Simulation summary

Bi located at the Σ5 (001) twist grain boundary of bcc Mo, one solute atom per 0.99 nm² by DFT-PBEsol (remark: only its sign in r2SCAN was checked against measurements) -> Rice-Wang change in work of separation per solute atom, solute at its most stable site on either fracture surface (negative if embrittling) -3.46 eV
Cl on the Mo site at the tetragonal MoSi₂(110)/Ru(0001) coincidence interface, one solute atom per 1.24 nm², matched at 7:19 surface cells, rotated by 4.2°, Ru strained by 1.6% and 1.3% by DFT-r2SCAN (remark: this method missed its lab check; an idealized interface, with no sites tried inside the Ru; the conductor would break within itself first) -> change in Griffith work of interfacial separation per solute atom (Rice-Wang, negative if embrittling), solute on the ruthenium fracture surface -4.40 eV, ΔW_sep (solute on the Ru fracture surface) -0.57 J m-2